DFT results

At the DFT (r2SCAN) level, a (100)-oriented orthorhombic HZO surface (Pmmn) (t_film = 5.4 Å) (remark: doubtful: it includes the strain energy of another functional's geometry) shows a surface energy of 1.9 J/m2. At the SCAN level, a (100)-oriented tetragonal zirconium silicon selenide surface (P4/nmm) (t_film = 3.6 Å) (remark: doubtful: it includes the strain energy of another functional's geometry) shows a surface energy of 1.0 J/m2. According to MACE-MPA-0 (machine-learned potential), a (110)-oriented chalcopyrite copper indium sulfide surface (I-42d) (t_film = 5.8 Å) has a surface energy of 0.4 J/m2. At the revPBE+D3 level, a (001)-oriented alpha-cristobalite germania surface (P4₁2₁2) (t_film = 9.1 Å) (remark: doubtful: it includes the strain energy of another functional's geometry) shows a surface energy of 1.4 J/m2. According to DFT (PBE), a (100)-oriented rutile vanadium dioxide surface (t_film = 6.9 Å) has a surface energy of 0.5 J/m2. At the DFT (LDA) level, a (010)-oriented monoclinic GeSi₂N₄ surface (P2₁/m) (t_film = 5.9 Å) (remark: doubtful: it includes the strain energy of another functional's geometry) shows a surface energy of 2.7 J/m2. At the PBE+D4 level, a (11-20)-oriented trigonal AlGaN₂ surface (P3m1) (t_film = 4.7 Å) (remark: doubtful: it includes the strain energy of another functional's geometry) shows a surface energy of 2.5 J/m2. According to DFT (PBEsol), a (10-10)-oriented hexagonal GaTi₂ surface (P6₃/mmc) (t_film = 3.9 Å) has a surface energy of 2.3 J/m2. According to DFT (PBE), the (10-10) surface of NiAs-type NiBi (P63/mmc) (14.2 Å film) (remark: doubtful: it includes the strain energy of another functional's geometry) has a surface energy of 0.6 J/m2. According to DFT (r2SCAN), a (110)-oriented aluminum surface (t_film = 8.5 Å) (remark: doubtful: it includes the strain energy of another functional's geometry) has a surface energy of 1.1 J/m2. When Al (Fm-3m) is measured, the mean surface energy is 1.08 J/m² (polycrystal). At the DFT (LDA) level, a (001)-oriented monoclinic hafnia surface (P2₁/c) (t_film = 10.5 Å) (remark: doubtful: it includes the strain energy of another functional's geometry) shows a surface energy of 2.0 J/m2. According to PET-MAD-S 1.6 (machine-learned potential), a (11-20)-oriented hexagonal CuTi surface (P-6m2) (t_film = 8.1 Å) has a surface energy of 1.7 J/m2. At the BKS (force field) level, a (001)-oriented alpha-cristobalite silica surface (t_film = 5.3 Å) shows a surface energy of 3.1 J/m2. Experiment gives SiO2 (phase not stated) a mean surface energy of 0.2577 J/m² (powder, filler surface in air, sum of dispersion and polar components, gravimetric wetting measurement). At the DFT (PBE) level, a (100)-oriented orthorhombic Ga₃PAsSb surface (Imm2) (t_film = 6.2 Å) shows a surface energy of 0.6 J/m2. At the revPBE level, a (001)-oriented orthorhombic IrRu surface (Pmmn) (t_film = 19.0 Å) (remark: doubtful: it includes the strain energy of another functional's geometry) shows a surface energy of 3.3 J/m2. At the DFT (PBEsol) level, a (100)-oriented orthorhombic rhodium ditelluride surface (Pnnm) (t_film = 8.1 Å) shows a surface energy of 1.0 J/m2.